First-principles data

Compound	System	Theory	Calculated smallest direct gap [eV]	measured
FeSi-type osmium monosilicide	with r2SCAN cell and atomic positions	QSGW	0.83	band gap 0.34 eV (cubic FeSi type, 300 K)